Simulation summary

At the PET-MAD-S 1.6 (machine-learned potential) level, triclinic Cu₂InBTe₃Se in P1 shows a bulk modulus of 59 GPa.
At the PBEsol level, tetragonal TiRuCu₂ in P4/mmm shows a bulk modulus of 200 GPa.
At the SevenNet-l3i5 (machine-learned potential) level, rhombohedral RbAg₂RhF₆ in R3̄ shows a bulk modulus of 36 GPa.
At the PET-OMAD-S (machine-learned potential) level, tetragonal ScAu₂Sb in P4/mmm shows a bulk modulus of 111 GPa.
At the HSE03 level, tetragonal SrRu₂Si₂ in I4/mmm shows a bulk modulus of 78 GPa.
According to PBEsol, Rh2SbAsSe2 in P21 has a bulk modulus of 140 GPa.
At the r²SCAN level, orthorhombic MnCo₄Tl₂In in Pmmm (remark: doubtful) shows a bulk modulus of 105 GPa.
According to PBEsol, monoclinic ordered Rb₀.₄Li₀.₆I in C2/m has a bulk modulus of 13 GPa.
At the PET-MAD-S 1.6 (machine-learned potential) level, trigonal SrLaAg₂Pb₂ in P3̄m1 shows a bulk modulus of 47 GPa.
According to SevenNet-l3i5 (machine-learned potential), tetragonal Ba₂LiAuO₄ in P4/mmm has a bulk modulus of 70 GPa.
According to PET-MAD-S 1.6 (machine-learned potential), monoclinic CuAl₂S₃Br in Cm has a bulk modulus of 47 GPa.
At the PET-OMAD-S (machine-learned potential) level, tetragonal LaPd₅Sn₂ in I4/mmm shows a bulk modulus of 123 GPa.
According to PBEsol, Rb2HfBr4I2 in C2/m has a bulk modulus of 10 GPa.
According to PET-MAD-S 1.6 (machine-learned potential), monoclinic RbAgAlF₆ in C2 has a bulk modulus of 33 GPa.
According to PBEsol, MgPb2SnTe4 in P2/m has a bulk modulus of 46 GPa.
At the PBEsol level, Ge2O3 in P21/c shows a bulk modulus of 127 GPa.